* TlNa2Bi [#59]: HSE06 calculated minimum direct energy gap 0.652 eV
* BeZn2Se2Te [#156], (10-10) plane strained biaxially by +2.25%, remaining dimensions unchanged: TM calculated minimum direct energy gap 0.690 eV
* Al2ZrO5 [#63]: SCAN+rVV10 calculated minimum direct energy gap 5.439 eV
* LiCa4TaNb2O12 [#139]: GW (G0W0 from r2SCAN) calculated minimum direct energy gap 4.488 eV
* 4H-GeC [P63mc]: GW (G0W0 from PBEsol) calculated minimum direct energy gap 4.136 eV
* LiBiO2 [#11]: PBE0 calculated minimum direct energy gap 4.180 eV
* CdHgZn4S6 [#156]: HSE06 calculated minimum direct energy gap 1.812 eV
* SnGeBi4Se8, sheet: HSEsol calculated minimum direct energy gap 0.478 eV